{"compound": "V2HF", "space_group": "#115", "method": "MACE-MPA-0 (machine-learned potential)", "remark": "doubtful: it relaxed to a cell whose proportions differ from the given one's by over 8%", "volume [Å³ per atom]": 13.6}
{"compound": "ordered ZnS0.875Se0.125", "space_group": "#156", "method": "DFT-LDA", "lattice constant a [Å]": 3.760, "lattice constant c [Å]": 24.61, "density [g/cm³]": 4.554, "mean distance to the nearest neighbour [Å]": 2.295}
{"compound": "CdSnCl4", "space_group": "C2/m", "method": "DFT-LDA", "formation energy [eV per atom]": -1.16}
{"compound": "HfSnO4", "space_group": "#88", "method": "PBE0@PBE", "calculated band gap [eV]": 5.55}
{"compound": "SrCaAl4Si4", "space_group": "#10", "system": "(001)-plane biaxial strain: -1%", "method": "RPBE", "volume [Å³ per atom]": 22.1}
{"compound": "NaLiZr4O8", "space_group": "#216", "method": "DFT (PBEsol)", "remark": "doubtful: it includes the strain energy of another functional's geometry", "formation energy [eV per atom]": -2.97}
{"compound": "ordered Si0.5Ge2.5N4", "space_group": "#6", "system": "(001)-plane biaxial strain: +1%", "method": "PET-OMAD-S (machine-learned potential)", "volume [Å³ per atom]": 12.2}
{"compound": "K2WAuF6", "space_group": "#225", "method": "SCAN", "remark": "doubtful: it includes the strain energy of another functional's geometry", "formation energy [eV per atom]": -2.08}